HSE06 on r2SCAN+rVV10 geometries predicts that polar orthorhombic (Pca21) Hf0.5Zr0.5O2 with Sb on 6.25% of the cation sites and compensating vacancies on 1.56% of the O sites (stress-free, one quasi-random Hf15Zr15Sb2O63 cell, uniform polarization reversal with oxygen crossing the cation planes, through Pbcm) has a computed E$_{gap}$ (at the transition state) of 3.45 eV.
harmonic transition-state theory on RPBE//rev-vdW-DF2 gives MoO$_{2}$(C$_{2}$H$_{5}$)Br* + H* -> MoO$_{2}$Br* + C$_{2}$H$_{6}$* on Mo (110) (remark: the saddle is only one stage's, and another may be higher; DFT didn't follow the whole path) a log10 of the forward rate coefficient in s⁻¹ per surface site at 200 °C, for unit coverages of the reactants of -1.4, a log10 of the forward rate coefficient in s⁻¹ per surface site at 300 °C, for unit coverages of the reactants of 1.2, a log10 of the forward rate coefficient in s⁻¹ per surface site at 400 °C, for unit coverages of the reactants of 3.0 and a log10 of the site-normalized backward rate constant in s⁻¹ at unit coverages, 300 °C of 0.4.
LC-ωPBE-D3(BJ)/SMD//B3LYP-D4 gives the rupture of the Si–N bond of Si(NH$_{2}$)$_{3}$-NHSiH$_{3}$ (a molecular model of silicon nitride) by the OH⁻ anion together with the N(CH$_{3}$)$_{4}$⁺ cation in water (1 M pre-complexed etchant, +3 explicit H2O, associative route) (remark: this method missed its lab check; ωB97M-V's Si-N barriers are far below those from measured etch rates) a Gibbs energy of activation at 25 °C taken as the largest increase from the reactants or any preceding minimum of 74.4 kJ/mol and a log10 of the reaction rate per bond in 1/s from the Eyring equation at 25 °C with the preassociated etchant complex at 1 M of -0.2.
HSE predicts that V_O with 2 added H near the a-Al$_{2}$O$_{3}$/a-InGaZnO$_{4}$ interface (within non-crystalline Al$_{2}$O$_{3}$, 0.4 Å from interface no. 2) (remark: one site in one model; includes a wider rearrangement of the stack; an unsure charge correction; a lower structure may be missing; the passivant doesn't stay bonded at the defect; not checked against measurements) has a passivation energy with respect to molecular H$_{2}$ for E$_{F}$ at midgap of amorphous InGaZnO$_{4}$ (exothermic < 0) of -3.54 eV.
binary-encounter-Bethe (BEB) theory on Hartree-Fock orbitals with an ωB97M-V threshold predicts that gaseous TaF5(OMe2) (name: (dimethyl ether)pentafluorotantalum) (remark: not checked against measurements; Hartree-Fock's electronic state may differ from DFT's) has an ionization rate constant K$_{iz}$ for Maxwellian electrons at T$_{e}$ = 2 eV of 4e-17 m³/s, an ionization rate constant K$_{iz}$ for Maxwellian electrons at T$_{e}$ = 3 eV of 6e-16 m³/s, an ionization rate constant K$_{iz}$ for Maxwellian electrons at T$_{e}$ = 5 eV of 6.8e-15 m³/s and an ionization rate constant K$_{iz}$ for Maxwellian electrons at T$_{e}$ = 10 eV of 5.7e-14 m³/s.
r2SCAN+rVV10 gives the reaction SiMe3(NMe2) → SiMe3* + NMe2* (dissociative adsorption) on unterminated amorphous Al$_{2}$O$_{3}$ (1.11 nm² supercell) (remark: one patch of a glass that a learned potential made) an energy of the slab's highest occupied state with respect to vacuum prior to reaction of -7.20 eV, a vacuum-referenced LUMO level of the slab prior to the reaction of -2.90 eV and an out-of-plane dipole moment change per cell from the starting surface to the transition state (outward positive) of 0.25 e Å.
detailed balance with unit sticking on optB88-vdW//rev-vdW-DF2 gives Al(CH$_{3}$CH(CH$_{2}$)CH$_{3}$)2Cl adsorbed on the Al-terminated Al$_{3}$Ti(110) surface (remark: the same calculation in rev-vdW-DF2 missed its lab check on binding energies; some starts fell apart, so it may be short-lived) a lg(k$_{des}$/s⁻¹) at T = 200 °C of 3.5, a lg(k$_{des}$/s⁻¹) at T = 300 °C of 6.1 and a lg(k$_{des}$/s⁻¹) at T = 400 °C of 7.9.
HISS + transition-state theory with r2SCAN prefactors gives interstitial H in amorphous In-Ga-Zn oxide (In:Ga:Zn = 3:1:1) (168-atom sample no. 6) (remark: a learned potential made the glass; the activation energy is too high, to judge by measurements) an activation energy for defect diffusion (charge +1, 100–400 °C) of 1.38 eV and a log10 of the diffusion prefactor in cm²/s (charge +1, 100 to 400 °C) of -1.9.